{"formula": "the reaction Ir(acac)3* → Ir(CH3C(O)CHC(CH2)O)(acac)2* + H* on Ir(100)", "case": "acac: acetylacetonate", "xc": "rev-vdW-DF2", "remark": "this method missed its lab check", "activation barrier from the adsorbed reactant [eV]": 0.67, "energy of the transition state relative to the gas-phase reactant [eV]": -2.45}
{"formula": "reaction Rh(acac)(cod)* → Rh(acac)* + cod* on Rh(111) precovered with 10.2 H per nm²", "case": "1.57 nm² cell, acac: acetylacetonate, cod: 1,5-cyclooctadiene", "xc": "rev-vdW-DF2", "remark": "this method missed its lab check on clean surfaces' barriers; only an estimate, as no saddle converged", "activation barrier from the adsorbed reactant [eV]": 1.91, "energy of the transition state relative to the gas-phase reactant [eV]": -0.43}
{"formula": "dissociation of adsorbed CH3OH into adsorbed CH3 and adsorbed OH on Ru(10-15) bearing 1.8 acetylacetonate ligands per nm²", "case": "1.69 nm² cell, acac: acetylacetonate", "xc": "rev-vdW-DF2", "remark": "this method missed its lab check on clean surfaces' barriers; the barrier may be too high, as the path starts above the reactants' lowest state", "activation barrier from the adsorbed reactant [eV]": 1.95, "reverse activation barrier from the separately adsorbed products [eV]": 2.97, "energy of the transition state relative to the gas-phase reactant [eV]": 0.47}